Zn15Hf16OsO48 [R3]
functional: DFT-r2SCAN
net moment: 0.00 μB per atom

MgInAsTe [P3m1], temperature: 300, doping: 19
functional: DFT-r2SCAN
complexity factor with 10¹⁹ electrons per cm³ at 300 K: 0.8
ratio of the best axis's peak power factor with electrons at 300 K to the worst axis's at that doping: 2.3
complexity factor with 10¹⁹ holes per cm³ at 300 K: 0.9
ratio of the best axis's peak power factor with holes at 300 K to the worst axis's at that doping: 1.0

Au₂SiSe₃ [Cc]
functional: DFT-PBEsol
theoretical band gap: 0.95 eV

CaCu₄Al [Cmmm], (110) facet
functional: DFT-r2SCAN
surface energy: 1.22 J/m²

Ta₂S₃ [P2₁/m]
functional: DFT-r2SCAN
shear modulus: 53 GPa
Young's modulus: 134 GPa

YHf₂ [P6/mmm], (213̄0) facet
functional: DFT-r2SCAN
work function: 3.58 eV

Li₇CuGa₈S₁₆ [P4̄]
functional: r2SCAN+rVV10
net moment: 0.00 μB per atom

Na₇O₂(PO₄) [P2₁]
functional: DFT-r2SCAN
shear modulus: 26 GPa
Young's modulus: 67 GPa

Na3CrO4 [P-42m]
functional: DFT-r2SCAN
remark: the magnetic order is undecided
net moment: 0.12 μB per atom

Ti₂Mn₂Pd₃Bi [P4/nmm]
functional: DFT-r2SCAN
energy of formation: -0.35 eV per atom

Ti₄NiAg₅ [P4/mmm]
functional: DFT-r2SCAN
volume: 16.4 Å³ per atom

Mg₂Al₂Se₅ [P3̄m1], element: Se
functional: r2SCAN+rVV10
energy of a vacancy of Se in a face: 4.37 eV

Co2VAl [Fm-3m], (110) surface
functional: DFT-r2SCAN
surface energy: 2.68 J/m²

Sc₉Ti₁₁Si₁₂ [P6̄2m]
functional: DFT-r2SCAN
density: 3.85 g/cm³
energy above competing phases: 20 meV/atom
cohesive energy: 5.28 eV/atom
states at Fermi level: 0.46 per eV per atom

TlIn₂F₇ [C2/m]
functional: a fit to the RPA's screening (on r2SCAN's bands)
inverse range of the screening: 1.36 Å⁻¹

Na₇GdBe₈GaO₄(AsO₄)₇ [C2]
functional: DFT-r2SCAN
volume: 12.2 Å³ per atom